Task: estimate the r2SCAN meta-GGA result for TaNiP2 [Pnma].
Answer: Ta d-band centre (occupied states only) -3.76 eV

Q: What does r2SCAN meta-GGA give for rhombohedral TaVC2 [R-3m]?
A: The Ta d-band centre (occupied states only) is -5.37 eV.

Task: estimate the r2SCAN meta-GGA result for rhombohedral ordered Ta0.5Nb0.5C [R-3m].
Answer: Ta d-band centre (occupied states only) -5.18 eV